DFT results

## beta-NaN3, O substituting for N (4-fold site), substituted fraction x = 1/39
DFT (r2SCAN) results
net spin moment of the cell: 1 μB
largest spin moment on one atom: 0.284 μB